O adsorbed on clean Ta(110), coverage 6.5 nm⁻², reaction H2O(g) → O(surface) + H2(g), 0.92 nm² surface cell by r2SCAN+rVV10 (remark: this method missed its lab check) -> average reaction energy from zero to this coverage -2.83 eV
Te-site-doped ZnTe (F-43m) with 5.6×10²⁰ P atoms per cm³ (3.12% of that sublattice), periodic doping, neutral charge state, lattice vectors held at pristine r2SCAN+rVV10 values, SOC off by TASK on r2SCAN geometries (remark: not checked against measurements) -> free-hole count per dopant 1
hydroxylated β-Ga$_{2}$O$_{3}$(010) bearing 5.8 terminal and 5.8 bridging OH groups per nm², reaction O-H* + SiH2Cl2 → O-SiH2Cl* + HCl (first ligand exchange), 1.37 nm² supercell by r2SCAN+rVV10 -> highest occupied orbital energy E$_{HOMO}$ of the unreacted slab (vacuum level at zero) -6.92 eV, energy of the slab's lowest unoccupied state relative to the vacuum level before reaction -3.52 eV
zinc-blende GaP (F$\bar{4}$3m), Ga$_\text{P}$ center, total spin moment of 3 μB in the +1 charge state and 2 μB in the 0 charge state by HSE06 (remark: the spin is unsure; such values missed their lab check) -> full width at half maximum of the emission band at 0 K for electron capture at charge +1 0.20 eV
BN (P63mc), wurtzite structure, in shear on (0001) along [1-100], other stresses relaxed by RPBE -> Cauchy shear stress τ under 21% shear deformation 58.2 GPa, Cauchy shear stress τ under 24.5% shear deformation 63.7 GPa
strontium-doped ZrO$_{2}$ in the polar Pca2_1 phase, Sr on 6.25% of cation sites with compensating V_O on 3.12% of O sites, (111) film, -2% biaxial strain, Zr$_{30}$Sr$_{2}$O$_{62}$ SQS cell, homogeneous polarization switching via Pbcm with O crossing the cation planes by r2SCAN+rVV10 -> mean displacement of the anion sublattice relative to the cation sublattice 0.680 Å, mean effective charge of an anion over its switching displacement -2.00 e
HfO$_{2}$ on SiO$_{2}$ (both amorphous), interstitial H (charge +1; 1.3 Å into the amorphous HfO2 from the interface; nearest its centre are H at 0.0 Å, O at 1.0 Å and O at 2.4 Å) in a stack by PBEsol on HSE06 geometries (remark: atoms' shifts narrowly missed their lab check; one small model of the interface; includes a wider rearrangement of the stack) -> mean defect-induced chemical shift of the oxygen 1s binding energy (initial state, 2 atoms, higher-valued of 2 environments at 3.1 Å from the defect centre) 0.31 eV, initial-state shift in the 2p binding energy of one silicon atom caused by the defect centered 3.1 Å away 0.34 eV, initial-state shift in the 1s binding energy of one oxygen atom caused by the defect centered 3.2 Å away 0.30 eV, initial-state shift in the 2p binding energy of one silicon atom caused by the defect centered 3.3 Å away 0.32 eV, initial-state shift in the 4f binding energy of one hafnium atom caused by the defect centered 3.3 Å away 0.08 eV, initial-state ΔBE(O 1s) due to the defect (avg. of 2 atoms, 3.3 Å from defect center) 0.21 eV
the aqueous cleavage of the Si-N bond of Si(NH2)(OH)2-NH2 (a cluster model of silicon nitride) by H2PO4⁻, 3 further explicit waters, etchant at 1 mol/L, associative path by ωB97M-V/C-PCM//B3LYP-D4 (remark: this method missed its lab check) -> G(product complex) − G(separated reactants) at 25 °C -55.1 kJ/mol
O vacancy near the interface of SiO$_{2}$ on relaxed Si$_{0.25}$Ge$_{0.75}$(001), 2-coordinate site (bonded to Si) in a-SiO$_{2}$, 3.1 Å away from interface 1, electron chemical potential at the Si$_{0.25}$Ge$_{0.75}$ VBM, O$_{2}$ molecules as reservoir by r²SCAN (remark: one site in one model; not converged with the cell's size; not checked against measurements) -> defect formation energy in charge state +2 9.55 eV, defect formation energy in charge state +1 8.56 eV
amorphous ternary oxide containing indium and gallium in a mole ratio of 2 to 1, O atom (bonded to 4 In; 3.82 Å from the defect) at an O vacancy holding one H (charge -1; as H on metal; the missing O was bonded to 2 In and 1 Ga; nearest metals Ga at 1.5 Å, In at 2.0 Å, In at 2.6 Å, In at 3.2 Å and Ga at 3.2 Å) by LAK on r2SCAN geometries (remark: such values missed their lab check; a learned potential made the glass; it may ionize in a larger cell; metals trap two of the electrons, and in HSE06 such forms are almost never as stable as charge +1) -> ¹⁷O quadrupole coupling constant (C_Q) -2.59 MHz
amorphous ternary oxide containing indium and zinc in a mole ratio of 1 to 2, O atom (bonded to 1 In and 3 Zn; 2.97 Å from the defect) at an O vacancy holding one H (charge +1; as H on metal; the missing O was bonded to 2 In and 2 Zn; nearest metals Zn at 1.9 Å, In at 2.3 Å, Zn at 2.6 Å, In at 2.7 Å and Zn at 3.1 Å) by HSE06 on r2SCAN geometries (remark: such values missed their lab check; a learned potential made the glass; the sign means little, as η is near 1) -> ¹⁷O quadrupole coupling constant (C_Q) -2.22 MHz
AlAs (F$\bar{4}$3m), uniaxial deformation normal to the (111) planes, Poisson effect suppressed by r²SCAN -> deformation energy ΔE at 16.5% strain in tension 222.6 meV atom⁻¹, deformation energy ΔE at 18% strain in tension 253.9 meV atom⁻¹, deformation energy ΔE at 21% strain in tension 313.6 meV atom⁻¹
antiferrodistortive TiSrO$_{3}$, Os$_\text{Ti}$ center, total spin moment of 1 μB in the +3 charge state and 2 μB in the +2 charge state by HISS + one-dimensional multiphonon theory with HSE06 coupling (remark: depends on the cell's size; may include a distortion of the host itself; from an extrapolated curve; other routes probably dominate; such values missed their lab check badly, and real capture can be far faster) -> σ$_{n}$(T = 300 K) for direct multiphonon capture of an electron at a defect of charge +3 3.1e-23 cm²
HfO2/SiO2 on Si(001), added N atom (bonded to 2 H at 1.00 to 1.01 Å and 1 Si at 1.71 Å; 0.3 Å into the amorphous SiO2 from the Si/SiO2 interface at the channel's upper face) at a Si dangling bond (backed by two Si and one O) with added NH2 (charge 0; 0.2 Å into the amorphous SiO2 from the Si/SiO2 interface at the channel's upper face) in a stack by r2SCAN ΔSCF on HSE06 geometries (remark: atoms' shifts narrowly missed their lab check; one small model of the interface) -> Si-VBM-referenced N 1s binding energy E$_{b}$ with single-line calibration to experiment 397.74 eV
zinc-blende ZnTe, C$_\text{Te}$ center, 1E20 defects/cc, defect charge -2, free-carrier scattering off by r2SCAN + T-matrix and Boltzmann transport (remark: this method missed its lab check on dopants that give free carriers; the defect's scattering is probably a little low) -> average defect scattering rate of 0.5 THz phonons from the force-constant difference alone 0.096 ns⁻¹, average defect scattering rate of 1 THz phonons from the force-constant difference alone 2.3 ns⁻¹, average defect scattering rate of 1.5 THz phonons from the force-constant difference alone 35 ns⁻¹, average defect scattering rate of 2 THz phonons from the force-constant difference alone 93 ns⁻¹
amorphous In-Zn oxide (In:Zn = 2:1), In atom (bonded to 6 O; 3.63 Å from the defect) at interstitial H (charge -1; as H on metal; nearest metals Zn at 2.0 Å, In at 2.0 Å, Zn at 2.0 Å, Zn at 2.3 Å and Zn at 3.1 Å) by HSE06 on r2SCAN geometries (remark: such values missed their lab check, which had only other elements; a learned potential made the glass; it may ionize in a larger cell; usually not the lowest form at this charge) -> C_Q (e²qQ/h) of ¹¹⁵In -295 MHz
single-layer SnS-type Si$_{2}$SSe with upper Si/S and lower Si/Se atoms, fixed-lattice homogeneous switching by LDA (remark: not checked against measurements; the gap closes away from the polar form, so it's sensitive to the k-mesh) -> energy barrier ΔE for ferroelectric switching 173.27 meV per 4-atom cell
bilayer of GaSe-type GaInS2 (S-Ga-In-S from the bottom) in AbbA BccB stacking, stacking sequence read from the bottom up, capital letters denote anions by rev-vdW-DF2 (remark: not checked against measurements) -> spacing of the atomic planes bounding the van der Waals gap 3.012 Å, dipole potential step (upper vacuum relative to lower vacuum) -646.4 mV, interlayer C-mode frequency (rigid-layer approximation) 15.9 cm^-1, rigid-layer compressional mode frequency 28.2 cm^-1
cubic InP (F$\bar{4}$3m), O$_\text{P}$–V$_\text{In}$ pair, charge -1, spin 1/2, about Cs symmetry, nucleus: In with 4 P at 2.53 to 2.60 Å, 6.36 Å from the atom with the most spin, mean of 2 alike by r2SCAN on HSE06 geometries (remark: the isotropic part lacks core polarization; in a test radical the isotropic part was over 25% off the all-electron value) -> ¹¹⁵In isotropic hyperfine constant 38.2 MHz, axial component of the ¹¹⁵In hyperfine tensor, (A∥ − a$_{iso}$)/2 4.82 MHz
ordered ZnSe$_{0.25}$S$_{0.75}$ (P$\bar{4}$3m), B$_\text{i}$ center, ordered alloy by HSE06 -> closest boron–sulfur distance, charge state +3 1.84 Å, closest boron–sulfur distance, charge state +1 1.66 Å, closest boron–sulfur distance, charge state 0 1.72 Å, closest boron–sulfur distance, charge state -1 1.80 Å
GaN capped with SiO$_{2}$ on its polar surfaces, N vacancy with added O (charge +1; 1.3 Å into the GaN from the interface at the Ga face (0001) of GaN; nearest its centre are O at 0.0 Å, Ga at 2.0 Å and Ga at 2.1 Å) in a stack by PBEsol on HSE06 geometries (remark: atoms' shifts narrowly missed their lab check; one small model of the interface) -> initial-state N 1s core-level shift (CLS) in binding energy due to the defect for a single atom at 3.2 Å from its centre (higher in value of 2 inequivalent sites there) 0.62 eV, initial-state shift in the 1s binding energy of one oxygen atom caused by the defect centered 3.2 Å away 0.67 eV, initial-state contribution to the defect-induced N 1s binding-energy shift ΔE$_{B}$ of an individual atom 3.3 Å from the defect center (algebraically lower of 2 distinct shifts at that distance) 0.45 eV, initial-state N 1s core-level shift (CLS) in binding energy due to the defect for a single atom at 3.3 Å from its centre (higher in value of 2 inequivalent sites there) 0.53 eV
amorphous In-Ga-Zn oxide (In:Ga:Zn = 2:1:1), In atom (bonded to 5 O; 2.79 Å from the defect) at an O vacancy with one H 2.3 Å away (charge -1; as H on metal; the missing O was bonded to 1 In and 2 Ga; the metals nearest to the vacant site are Ga at 1.7 Å, In at 1.7 Å, Ga at 2.2 Å, Zn at 3.2 Å and In at 3.2 Å) by r²SCAN (remark: such values missed their lab check, which had only other elements; a learned potential made the glass; it may ionize in a larger cell; metals trap two of the electrons, and in HSE06 such forms are almost never as stable as charge +1) -> C_Q (e²qQ/h) of ¹¹⁵In 248 MHz, electric field gradient asymmetry parameter 0.82
single Bi adatom on 1L-WSe$_{2}$ by HSE06//r2SCAN+rVV10 (remark: the same calculation in r2SCAN+rVV10 missed its lab check on barriers) -> minimum activation energy for surface diffusion by hopping 0.005 eV
clean TiN(100) surface, ordered monolayer of the alkyne C20H38 (R-C≡CH → RCC* + ½ H2, R = octadecyl), grafting density 3.74 molecules/nm², 1 per simulation cell by rev-vdW-DF2 (remark: not checked against measurements) -> grafting energy per molecule from the vapour onto the ungrafted surface (favourable when negative) -1.77 eV, area-normalized reaction energy with respect to the uncoated substrate and the vapor (negative values favorable) -6.6 eV/nm², substrate workfunction (WF) before SAM deposition 3.20 eV